We ran HSE06 on r2SCAN+rVV10 geometries on layered hexagonal GaN (layers constrained to be planar) co-doped with 8.33% Be on the cation sublattice and 8.33% O on the anion sublattice (zero stress, one Ga₄₄Be₄N₄₄O₄ special quasirandom structure (SQS)) (remark: this method missed its lab check) and found that its calculated bandgap (counting any defect levels) is 2.9 eV. We ran DD-PBE0 on r2SCAN+rVV10 geometries on LaLuO₃ perovskite ((001) film, -2% epitaxial strain, P21/m structure) (remark: not checked against measurements; 4f levels left out) and found that its calculated bandgap is 6.9 eV. We ran r²SCAN on Mg and Zr co-doped wurtzite GaN (8.33% and 8.33% of cation sites, respectively) (zero stress, one Ga₄₀Mg₄Zr₄N₄₈ special quasirandom structure (SQS)) (remark: the same calculation in HSE06 missed its lab check) and found that its calculated bandgap (counting any defect levels) is 2.3 eV. We ran PBEsol on Mg-doped zincblende GaN (12.5% cation substitution) with charge-compensating vacancies on 4.17% of the N sites (zero stress, one Ga₄₂Mg₆N₄₆ special quasirandom structure (SQS)) (remark: the same calculation in HSE06 missed its lab check) and found that its calculated bandgap (counting any defect levels) is 0.7 eV.